Computed values

Calculations on the gas-phase reaction La(iPr-fmd)3 → La(iPr-fmd)2 + iPr-fmd (iPr-fmd: N,N'-diisopropylformamidinato) with r2SCAN-D4//PBE0-D3(BJ) (remark: not checked against measurements) yield a bond dissociation enthalpy at 298 K of 449.4 kJ mol⁻¹.

Calculations on the gas-phase reaction ZrF(OH)3 → Zr(OH)3 + F with ωB97M(2)//PBE0-D3(BJ) (remark: not checked against measurements) yield a bond dissociation enthalpy at 298 K of 641.5 kJ mol⁻¹.

With ωB97M(2)//PBE0-D3(BJ), we obtain for the gas-phase reaction Zr(MeCp)(OMe)3 → Zr(MeCp)(OMe)2 + OMe (remark: not checked against measurements) a bond dissociation enthalpy at 298 K of 444.4 kJ mol⁻¹.

Calculations on the gas-phase reaction ZrCl3(acac) → ZrCl2(acac) + Cl (acac: acetylacetonato) with CCSD(T)//PBE0-D3(BJ) (remark: not checked against measurements) yield a bond dissociation enthalpy at 298 K of 401.9 kJ mol⁻¹.

Calculations on the gas-phase reaction ReI5 → ReI4 + I with ωB97M-V//PBE0-D3(BJ) (remark: unsure, as CCSD(T) disagrees; a ground state's spin is unsure) yield a bond dissociation enthalpy at 298 K of 104.4 kJ mol⁻¹, a ΔG (298 K, 1 bar) of 61 kJ mol⁻¹, a ΔG (500 K, 1 bar) of 30 kJ mol⁻¹ and a ΔG (700 K, 1 bar) of 0.0 kJ mol⁻¹.

Calculations on the gas-phase reaction Ru(vtms)(CO)4 → Ru(CO)4 + SiMe3(vinyl) (vtms: vinyltrimethylsilane) with PBE0-D3(BJ) (remark: this method missed its lab check) yield a bond dissociation enthalpy at 298 K of 129.7 kJ mol⁻¹ and a ΔS of reaction at T = 298 K and p = 1 bar of 197 J/(mol K).

With CCSD(T)//PBE0-D3(BJ), we obtain for the gas-phase reaction Hf(nPr)(OMe)3 → Hf(OMe)3 + nPr (remark: not checked against measurements) a bond dissociation enthalpy at 298 K of 300.9 kJ mol⁻¹.

With CCSD(T)//PBE0-D3(BJ), we obtain for the gas-phase reaction ReBr2 → ReBr + Br (remark: a ground state's spin is unsure) a bond dissociation enthalpy at 298 K of 399.9 kJ mol⁻¹.